Computed values

Calculations on Cd2SnSiP4 in I-4 (+1.2% biaxial strain in the (110) plane) with mBEEF yield a theoretical band gap of 1.58 eV.
With PBEsol, we obtain for MgRhCuZn in #47 a resistivity at 300 K of 8.6 μΩ cm.
Calculations on Na2BiInTe4 in P2/m with r2SCAN yield a lowest optical phonon at the zone centre (negative if imaginary) of 37.54 cm⁻¹.
Calculations on Mn3FeAl4 in #123 with AM05 yield a theoretical band gap of 0.00 eV.